DFT results

gas-phase protolysis Cu(P(CH3)3)(acac) + HCOOH → Cu(P(CH3)3)(HCOO) + Hacac, Hacac: acetylacetone (enol), acac: acetylacetonate; ωB97X-D3(BJ); length of the reacting Cu–O bond in the first reactant: 1.99 Å; Cu-O Mayer BO (reacting bond, reactant 1): 0.83; Hirshfeld charge q_Cu in reactant 1: 0.29 e; H–O bond length (reacting bond, second reactant): 0.97 Å; Mayer bond order (MBO) of the reactive H–O bond in the second reactant: 0.95
gas-phase protolysis Cu(acac)2 + H2O2 → Cu(acac)(OOH) + Hacac, Hacac: acetylacetone (enol), acac: acetylacetonate; ωB97X-D3(BJ); length of the reacting Cu–O bond in the first reactant: 1.92 Å; Cu-O Mayer BO (reacting bond, reactant 1): 1.16; Hirshfeld charge q_Cu in reactant 1: 0.65 e; H–O bond length (reacting bond, second reactant): 0.97 Å; Mayer bond order (MBO) of the reactive H–O bond in the second reactant: 0.98